{"formula": "gas-phase dissociation ReO2(OMe) → ReO2 + OCH3", "xc": "CCSD(T)//ωB97X-D3(BJ)", "remark": "not checked against measurements; some of this molecule's thresholds have a large triples correction", "bond dissociation energy (BDE) at 0 K [eV]": 4.89}
{"formula": "silicon (100) surface, 2×1 dimer reconstruction, with one hydrogen atom on each dimer atom", "case": "reaction Si-H* + HfCl4 → Si-HfCl3* + HCl, 1.18 nm² of surface per supercell", "xc": "HSE06-D3(BJ)//r2SCAN+rVV10", "remark": "not checked against measurements", "adsorbed-product state energy with respect to the isolated reactants [eV]": 0.72, "net reaction energy with reactants and products at infinite separation [eV]": 1.11, "ΔE_des (gaseous product) [eV]": 0.40}
{"formula": "bixbyite In2O3", "sg": "Ia-3", "case": "Mg on In's site, charge +1, spin 1, on the In site with 6 O at a mean 2.19 Å, about C1 symmetry, nucleus: O with 1 Mg at 2.06 Å and 2 In at 2.26 to 2.28 Å, 3.08 Å from the atom with the most spin", "xc": "PBEsol on HSE06 geometries", "remark": "a lower, rearranged state exists", "¹⁷O Fermi contact term [MHz]": -13.6, "A_dip(¹⁷O) (A∥ = A_iso + 2A_dip) [MHz]": -37.1, "electric quadrupole interaction constant eQV_zz/h of O-17 [MHz]": -7.62, "Voronoi atomic spin population ρ [electrons]": 0.515}
{"formula": "Co ad-cluster of 5 atoms on Ir(111)", "case": "lowest-lying isomer found, unreacted with the support", "xc": "RPBE", "remark": "the same calculation in r2SCAN+rVV10 missed its lab check", "−E_form per atom of the adsorbed cluster, relative to isolated adatoms (positive = stable) [eV]": 0.38, "single-atom removal energy, referenced to an isolated adatom on the surface [eV]": 0.70, "E_f/atom, referenced to the bulk metal [eV]": 0.54, "energy released per atom on forming the adsorbed cluster from free gas-phase atoms (positive if exothermic) [eV]": 3.81, "dissociation energy into adsorbed 3-atom and 2-atom clusters [eV]": 0.76}
{"formula": "a-Si3N4 surface bearing 4.3 NH2 groups and 4.3 NH groups per nm²", "case": "imidazole adsorbed, 1.16 nm² of surface per supercell", "xc": "HSE06-D3(BJ)//r2SCAN+rVV10", "remark": "not checked against measurements; one patch of a glass that a learned potential made; the slab has a lower form", "molecular adsorption energy, E(surface + molecule) − E(surface) − E(molecule) [eV]": -1.03}
{"formula": "amorphous oxide with a metal composition of In:Ga:Zn = 1:2:1", "case": "Ga atom (bonded to 4 O; 3.91 Å from the defect) at interstitial H (charge -1; as H on metal; nearest metals Zn at 1.6 Å, Ga at 1.8 Å, In at 3.1 Å, Ga at 3.2 Å and Ga at 3.2 Å)", "xc": "DFT-r2SCAN", "remark": "such values missed their lab check; a learned potential made the glass; usually not the lowest form at this charge", "⁷¹Ga quadrupole coupling constant (C_Q) [MHz]": 15.8, "asymmetry parameter of the nuclear quadrupole interaction": 0.86}
{"formula": "gas-phase abstraction Ru(C2H5)Cp(CO)2 + NH2 → Ru(CH3CH)Cp(CO)2 + NH3", "xc": "ωB97M-V//ωB97X-D3(BJ)", "Eckart tunneling coefficient of the highest-lying transition state at 100 °C": 2.8, "Eckart tunneling coefficient of the highest-lying transition state at 200 °C": 2, "Eckart tunneling coefficient of the highest-lying transition state at 300 °C": 1.6, "Eckart tunneling coefficient of the highest-lying transition state at 400 °C": 1.4}
{"formula": "gaseous LaMe2(OH)", "case": "name: hydroxodimethyllanthanum", "xc": "ωB97M-V//ωB97X-D3(BJ)", "C 2p contribution to the orbital from which the electron is removed in vertical ionisation [%]": 70, "La 5d contribution to the orbital from which the electron is removed in vertical ionisation [%]": 14, "C 2s contribution to the orbital from which the electron is removed in vertical ionisation [%]": 5, "RMS radius of the orbital vacated by vertical ionization [Å]": 2.2}
{"formula": "amorphous oxide with a metal composition of In:Ga:Zn = 10:1:1", "case": "Ga atom (bonded to 4 O; 3.92 Å from the defect) at an O vacancy (charge +2; the missing O was bonded to 3 In; nearest metals In at 2.3 Å, In at 2.5 Å, In at 3.0 Å, In at 3.2 Å and In at 3.5 Å)", "xc": "LAK on r2SCAN geometries", "remark": "such values missed their lab check; a learned potential made the glass; the sign means little, as η is near 1", "⁷¹Ga quadrupole coupling constant (C_Q) [MHz]": -11.2}
{"formula": "cubic ruthenium aluminide (RuAl)", "sg": "#221", "case": "under (110)[1-10] shear, all other stress components relaxed", "xc": "DFT-r2SCAN", "remark": "not checked against measurements", "engineering shear strain at peak shear stress [%]": 23.5}
{"formula": "amorphous indium gallium oxide (1:5 In:Ga) with one O replaced by Cl", "case": "O site originally coordinated by two Ga (1.85, 1.86 Å) and one In (2.18 Å), Fermi level at the CBM, referenced to ½Cl2 and ½O2", "xc": "HSE06 (relaxed in HSE06)", "remark": "a learned potential made the glass; not checked against measurements; one site in one model; includes a lasting rearrangement of the glass", "E^f (q = -1) [eV]": 3.45}
{"formula": "gas-phase dissociation ZnH(vinyl) → Zn(vinyl) + H", "xc": "B2GP-PLYP-D3(BJ)//ωB97X-D3(BJ)", "remark": "not checked against measurements", "bond dissociation energy (BDE) at 0 K [eV]": 3.32}
{"formula": "isolated slab with 2 metal-atom layers built from bulk P42/nmc ZrO2 in the (001) orientation", "case": "hkl in the 3.6 × 3.6 × 5.2 Å cell setting, O → 2 F substitution at a coverage of 2 per 26 Å² on each surface", "xc": "one-shot HSE06 on r2SCAN+rVV10 orbitals and geometries", "remark": "not checked against measurements; the film left that phase as it relaxed, and what it became depends on the search; the k-mesh can miss a band edge", "two-surface average ionization energy (IE) [eV]": 8.90, "χ (mean of both faces) [eV]": 2.87, "theoretical bandgap (counting any surface states) [eV]": 6.0}
{"formula": "the gas-phase protolysis CoCp2 + HI → CoCpI + CpH", "xc": "ωB97M-V//ωB97X-D3(BJ)", "remark": "this method missed its lab check on activation energies", "transition-state enthalpy at 298 K (relative to the separated reactants, doublet path, step 2 of 2) [kJ/mol]": 63.7}
{"formula": "CH3CNCH3 adsorbed on the Al/Ir termination of IrAl(110)", "xc": "rev-vdW-DF2", "minimum adsorbate–surface C–Ir distance [Å]": 1.99, "minimum adsorbate–surface C–Al distance [Å]": 2.52, "minimum adsorbate–surface N–Al distance [Å]": 2.09, "minimum adsorbate–surface N–Ir distance [Å]": 2.25, "C-C bond length of the adsorbed species [Å]": 1.50, "maximum C-N bond length within the adsorbate [Å]": 1.47}
{"formula": "wurtzite Al0.67Sc0.33N with Si on 2.08% of the cation sites and C on 2.08% of the anion sites", "case": "0 GPa, Al31Sc16SiCN47 quasirandom supercell, single configuration", "xc": "DFT (LDA)", "basal-plane static dielectric constant at fixed strain": 9.92, "c-axis static dielectric constant, strain-clamped": 14.26}